First-principles data

| compound | system | theory | remark | ground-state Bader charge of Ru [e] | final-state partial charge on Ru from Bader analysis, including the charge of the core hole [e] |
|---|---|---|---|---|---|
| bare Ru(0001) surface | surface Ru atom (bonded to 9 Ru, and to As of the adsorbate; 0.1 Å above the adsorbate-free surface's top heavy atom) beside intact adsorbed AsH3, adsorbate coverage of 0.99 per nm² | r²SCAN on r²SCAN+rVV10 geometries | at best metastable, as a reacted form is lower | -0.11 | -0.38 |